Calculated properties

H interstitial in low-density amorphous InGaZnO4 (5.24 g/cm³), sample-averaged by HISS + transition-state theory with r2SCAN prefactors (remark: a learned potential made the glass; the activation energy is too high, to judge by measurements) → log10 D (cm²/s) at 100 °C, EF at the CBM, with trapping in charge state -1 -21.7, log10 D (cm²/s) at 200 °C, EF at the CBM, with trapping in charge state -1 -17.4, log10 D (cm²/s) at 300 °C, EF at the CBM, with trapping in charge state -1 -14.7, log10 D (cm²/s) at 400 °C, EF at the CBM, with trapping in charge state -1 -12.7